Crystal, Case, Functional, Remark, Defect concentration for a 10% reduction in lattice thermal conductivity at 300 K [per cm³], Defect concentration for a 50% reduction in lattice thermal conductivity at 300 K [per cm³]
β-silicon carbide, "carbon vacancies, charge +2, no free-carrier scattering", PBEsol (partly with r2SCAN force constants) + T-matrix and Boltzmann transport, "the same calculation in r2SCAN missed its lab check on dopants that give free carriers; the defect's scattering is probably a little low; may not be converged in the phonon mesh; from a small supercell, whose images affect the defect strongly; a lower structure may have been missed; this charge state may not be the stable one", 3.3e+18, 6.4e+19